DFT results

DFT (r2SCAN) run on SrAu6Al [P4/mmm, No. 123] finished: Sr 4d projected DOS at the Fermi level (states/eV per Sr atom) = 0.54, Au 5d projected DOS at the Fermi level (states/eV per Au atom) = 0.10, Al 3p projected DOS at the Fermi level (states/eV per Al atom) = 0.53
DFT (r2SCAN) run on C40 tantalum disilicide finished: Ta 5d projected DOS at the Fermi level (states/eV per Ta atom) = 0.65, Si 3p projected DOS at the Fermi level (states/eV per Si atom) = 0.11
DFT (r2SCAN) run on Yb3Pd [Pnma, No. 62] finished: Yb 5d projected DOS at the Fermi level (states/eV per Yb atom) = 0.40, Yb 4f projected DOS at the Fermi level (states/eV per Yb atom) = 0.66, Pd 4d projected DOS at the Fermi level (states/eV per Pd atom) = 0.098
DFT (r2SCAN) run on TiMn3Ir2Al2 [P-4m2, No. 115] finished: Ti 3d projected DOS at the Fermi level (states/eV per Ti atom) = 0.79, Mn 3d projected DOS at the Fermi level (states/eV per Mn atom) = 0.51, Ir 5d projected DOS at the Fermi level (states/eV per Ir atom) = 0.35, Al 3p projected DOS at the Fermi level (states/eV per Al atom) = 0.29
DFT (r2SCAN) run on Ti5Ni3 [I4/mcm] finished: Ti 3d projected DOS at the Fermi level (states/eV per Ti atom) = 1.47, Ni 3d projected DOS at the Fermi level (states/eV per Ni atom) = 0.48
r²SCAN+U run on BiCoPtO6 [P-31c, No. 163] finished: Bi 6s projected DOS at the Fermi level (states/eV per Bi atom) = 0.038, Bi 6p projected DOS at the Fermi level (states/eV per Bi atom) = 0.012, Co 3d projected DOS at the Fermi level (states/eV per Co atom) = 0.22, Pt 5d projected DOS at the Fermi level (states/eV per Pt atom) = 0.73, O 2p projected DOS at the Fermi level (states/eV per O atom) = 0.29
DFT (r2SCAN) run on Ni2Pt [Pm, No. 6] finished: Ni 3d projected DOS at the Fermi level (states/eV per Ni atom) = 1.27, Pt 5d projected DOS at the Fermi level (states/eV per Pt atom) = 0.55
DFT (r2SCAN) run on Au4In2Sn [R-3m] finished: Au 5d projected DOS at the Fermi level (states/eV per Au atom) = 0.068, In 5s projected DOS at the Fermi level (states/eV per In atom) = 0.13, In 5p projected DOS at the Fermi level (states/eV per In atom) = 0.34, Sn 5s projected DOS at the Fermi level (states/eV per Sn atom) = 0.070, Sn 5p projected DOS at the Fermi level (states/eV per Sn atom) = 0.49
r²SCAN+rVV10 run on CeYC2Br2 [Cm] finished: Ce 5d projected DOS at the Fermi level (states/eV per Ce atom) = 0.52, Ce 4f projected DOS at the Fermi level (states/eV per Ce atom) = 0.91, Y 4d projected DOS at the Fermi level (states/eV per Y atom) = 0.41, C 2p projected DOS at the Fermi level (states/eV per C atom) = 0.20, Br 4p projected DOS at the Fermi level (states/eV per Br atom) = 0.035
DFT (r2SCAN) run on ScCrP [P-62m] finished: Sc 3d projected DOS at the Fermi level (states/eV per Sc atom) = 0.60, Cr 3d projected DOS at the Fermi level (states/eV per Cr atom) = 0.67, P 3p projected DOS at the Fermi level (states/eV per P atom) = 0.045
DFT (r2SCAN) run on Sc6Rh2Ga [Immm] finished: Sc 3d projected DOS at the Fermi level (states/eV per Sc atom) = 1.03, Rh 4d projected DOS at the Fermi level (states/eV per Rh atom) = 0.18, Ga 4s projected DOS at the Fermi level (states/eV per Ga atom) = 0.025, Ga 4p projected DOS at the Fermi level (states/eV per Ga atom) = 0.33
DFT (r2SCAN) run on Ti3Co2Rh [P4/mmm] finished: Ti 3d projected DOS at the Fermi level (states/eV per Ti atom) = 0.96, Co 3d projected DOS at the Fermi level (states/eV per Co atom) = 0.22, Rh 4d projected DOS at the Fermi level (states/eV per Rh atom) = 0.51
DFT (r2SCAN) run on SrCa3Pt [Cm, No. 8] finished: Sr 4d projected DOS at the Fermi level (states/eV per Sr atom) = 0.57, Ca 3d projected DOS at the Fermi level (states/eV per Ca atom) = 0.36, Pt 5d projected DOS at the Fermi level (states/eV per Pt atom) = 0.072
DFT (r2SCAN) run on La8Rh5Ir [I-4] finished: La 5d projected DOS at the Fermi level (states/eV per La atom) = 0.75, La 4f projected DOS at the Fermi level (states/eV per La atom) = 0.074, Rh 4d projected DOS at the Fermi level (states/eV per Rh atom) = 0.20, Ir 5d projected DOS at the Fermi level (states/eV per Ir atom) = 0.21
DFT (r2SCAN) run on CrPt2Au [P4/mmm] finished: Cr 3d projected DOS at the Fermi level (states/eV per Cr atom) = 0.90, Pt 5d projected DOS at the Fermi level (states/eV per Pt atom) = 0.47, Au 5d projected DOS at the Fermi level (states/eV per Au atom) = 0.12
DFT (r2SCAN) run on Zr8Co2Pd [C2/m, No. 12] finished: Zr 4d projected DOS at the Fermi level (states/eV per Zr atom) = 0.81, Co 3d projected DOS at the Fermi level (states/eV per Co atom) = 0.40, Pd 4d projected DOS at the Fermi level (states/eV per Pd atom) = 0.40
DFT (r2SCAN) run on Pd4CuAl [Cmmm] finished: Pd 4d projected DOS at the Fermi level (states/eV per Pd atom) = 0.25, Cu 3d projected DOS at the Fermi level (states/eV per Cu atom) = 0.15, Al 3p projected DOS at the Fermi level (states/eV per Al atom) = 0.24
DFT (r2SCAN) run on Ho2Mo2C3 [C2/m] finished: Ho 5d projected DOS at the Fermi level (states/eV per Ho atom) = 0.20, Mo 4d projected DOS at the Fermi level (states/eV per Mo atom) = 0.37, C 2p projected DOS at the Fermi level (states/eV per C atom) = 0.082
DFT (r2SCAN) run on CaZnIn2 [Cmcm, No. 63] finished: Ca 3d projected DOS at the Fermi level (states/eV per Ca atom) = 0.37, Zn 3d projected DOS at the Fermi level (states/eV per Zn atom) = 0.009, In 5s projected DOS at the Fermi level (states/eV per In atom) = 0.076, In 5p projected DOS at the Fermi level (states/eV per In atom) = 0.30
DFT (r2SCAN) run on Ta2Mo13 [P-1, No. 2] finished: Ta 5d projected DOS at the Fermi level (states/eV per Ta atom) = 0.34, Mo 4d projected DOS at the Fermi level (states/eV per Mo atom) = 0.40
DFT (r2SCAN) run on SmCoC2 [Amm2] finished: Sm 5d projected DOS at the Fermi level (states/eV per Sm atom) = 0.26, Co 3d projected DOS at the Fermi level (states/eV per Co atom) = 0.74, C 2p projected DOS at the Fermi level (states/eV per C atom) = 0.12
DFT (r2SCAN) run on Ce2Pt2In [P4/mbm] finished: Ce 5d projected DOS at the Fermi level (states/eV per Ce atom) = 0.60, Ce 4f projected DOS at the Fermi level (states/eV per Ce atom) = 1.88, Pt 5d projected DOS at the Fermi level (states/eV per Pt atom) = 0.16, In 5s projected DOS at the Fermi level (states/eV per In atom) = 0.052, In 5p projected DOS at the Fermi level (states/eV per In atom) = 0.57
DFT (r2SCAN) run on LaIr2Ge [I4_1/amd, No. 141] finished: La 5d projected DOS at the Fermi level (states/eV per La atom) = 0.26, La 4f projected DOS at the Fermi level (states/eV per La atom) = 0.053, Ir 5d projected DOS at the Fermi level (states/eV per Ir atom) = 0.26, Ge 4s projected DOS at the Fermi level (states/eV per Ge atom) = 0.045, Ge 4p projected DOS at the Fermi level (states/eV per Ge atom) = 0.15
r²SCAN+rVV10 run on Ca2YSe3 [Immm, No. 71] finished: Ca 3d projected DOS at the Fermi level (states/eV per Ca atom) = 0.28, Y 4d projected DOS at the Fermi level (states/eV per Y atom) = 0.97, Se 4p projected DOS at the Fermi level (states/eV per Se atom) = 0.045
DFT (r2SCAN) run on Ni7Pt5 [P2, No. 3] finished: Ni 3d projected DOS at the Fermi level (states/eV per Ni atom) = 0.86, Pt 5d projected DOS at the Fermi level (states/eV per Pt atom) = 0.51
DFT (r2SCAN) run on NbV4W [F-43m, No. 216] finished: Nb 4d projected DOS at the Fermi level (states/eV per Nb atom) = 0.059, V 3d projected DOS at the Fermi level (states/eV per V atom) = 0.29, W 5d projected DOS at the Fermi level (states/eV per W atom) = 0.047
DFT (r2SCAN) run on Sc2GaSi [Amm2, No. 38] finished: Sc 3d projected DOS at the Fermi level (states/eV per Sc atom) = 0.93, Ga 4s projected DOS at the Fermi level (states/eV per Ga atom) = 0.010, Ga 4p projected DOS at the Fermi level (states/eV per Ga atom) = 0.27, Si 3p projected DOS at the Fermi level (states/eV per Si atom) = 0.16
DFT (r2SCAN) run on YAgZnGa2 [I-4m2, No. 119] finished: Y 4d projected DOS at the Fermi level (states/eV per Y atom) = 0.66, Ag 4d projected DOS at the Fermi level (states/eV per Ag atom) = 0.062, Zn 3d projected DOS at the Fermi level (states/eV per Zn atom) = 0.012, Ga 4s projected DOS at the Fermi level (states/eV per Ga atom) = 0.036, Ga 4p projected DOS at the Fermi level (states/eV per Ga atom) = 0.32
DFT (r2SCAN) run on TiWB [Cmcm, No. 63] finished: Ti 3d projected DOS at the Fermi level (states/eV per Ti atom) = 0.61, W 5d projected DOS at the Fermi level (states/eV per W atom) = 0.46, B 2p projected DOS at the Fermi level (states/eV per B atom) = 0.11
DFT (r2SCAN) run on Mg2Rh2Zn [P4/mbm, No. 127] finished: Rh 4d projected DOS at the Fermi level (states/eV per Rh atom) = 0.65, Zn 3d projected DOS at the Fermi level (states/eV per Zn atom) = 0.020
DFT (r2SCAN) run on Fe6CoPd [R-3m, No. 166] finished: Fe 3d projected DOS at the Fermi level (states/eV per Fe atom) = 0.26, Co 3d projected DOS at the Fermi level (states/eV per Co atom) = 0.34, Pd 4d projected DOS at the Fermi level (states/eV per Pd atom) = 0.14
DFT (r2SCAN) run on Y4AuC2S [P-6m2, No. 187] finished: Y 4d projected DOS at the Fermi level (states/eV per Y atom) = 0.61, Au 5d projected DOS at the Fermi level (states/eV per Au atom) = 0.042, C 2p projected DOS at the Fermi level (states/eV per C atom) = 0.068, S 3p projected DOS at the Fermi level (states/eV per S atom) = 0.029